r2SCAN+rVV10 predicts that Ge-doped layered hexagonal ZnO with charge-compensating cation vacancies (Ge on 4.17%, vacancies on 4.17% of cation sites), layers held flat (stress-free, Zn44Ge2O48 SQS supercell, one configuration) (remark: not checked against measurements) has an energy relative to the wurtzite phase of 79.3 meV per formula unit.